Computed values

Task: estimate the r²SCAN result for a freestanding (010) thin film (t = 3.22 nm) of zirconium disilicide [Cmcm] (21 atomic planes, both surfaces ending in Si 2.14 Å above the adjacent Zr plane as cut).
Answer: relaxed interlayer spacing (layers 1 and 2 from the top) 2.236 Å, relaxed interlayer spacing (layers 2 and 3 from the top) 0.660 Å and relaxed interlayer spacing (layers 3 and 4 from the top) 1.585 Å